Computed values

Ta(NtBu)(NEt2)3 adsorbed on bare C54-TiSi2(001), coverage 0.64 per nm², intact
functional: rev-vdW-DF2
remark: partly dissociated, with a bond stretched by over 18%; the thin slab distorts; the surface is metastable, as it has a lower form; at best metastable, as a reacted form is lower in r2SCAN+rVV10; a bond of the surface opens
min. d(N–Ti), adsorbate N to surface Ti: 2.09 angstrom